Computed values

The (100) surface of SrCrP2O7 (P21/c) (ending in Sr over O) was studied in r2SCAN+U, where its surface energy equals 0.62 J/m2.
A vacant Te site in AgMg$_{2}$AlTe$_{4}$ (I$\bar{4}$2m, #121) (at the chemical potential limit most favorable to the defect) was studied in r2SCAN+rVV10 with HSE06 band edges, where its formation energy with Fermi level at valence band top (charge +2) equals 1.15 eV, its formation energy with Fermi level at valence band top (charge +1) equals 2.44 eV, its formation energy with Fermi level at valence band top (charge 0) equals 2.65 eV, its formation energy with Fermi level at valence band top (charge -1) equals 4.55 eV, its formation energy with Fermi level at valence band top (charge -2) equals 7.05 eV and its formation energy with Fermi level at valence band top (charge -3) equals 10.58 eV.